TiReS2Se2 [P3m1] | PBE+D3(BJ) (remark: doubtful) | mean density of states in a window of roughly ±0.4 eV centred on E_F 0.563 states/eV per atom | spin polarisation of the electronic states near the Fermi level 12.88 %
Nb4V2C3N3 [P3m1], +3% biaxial strain in the (11-20) plane | PBE | mean density of states in a window of roughly ±0.4 eV centred on E_F 0.529 states/eV per atom